DFT results

At the r²SCAN+rVV10 level, Tl₄Dy₃ErS₈ (space group R3̄m) shows an n-type DOS effective mass of 1.8 mₑ, a N_c at 300 K of 6.3e+19 cm⁻³, a CB1–CB2 separation of 0.00 eV, a hole effective mass m_p* of 0.36 mₑ, a m_dh* of 0.40 mₑ and an effective valence band density of states (300 K) of 6.4e+18 cm⁻³.
At the DFT (r2SCAN) level, AlTaO₄ (space group C2/m) shows an n-type DOS effective mass of 2.7 mₑ, a N_c at 300 K of 1.1e+20 cm⁻³, a CB1–CB2 separation of 0.36 eV, a hole effective mass m_p* of 3.7 mₑ, a m_dh* of 5.5 mₑ and an effective valence band density of states (300 K) of 3.3e+20 cm⁻³.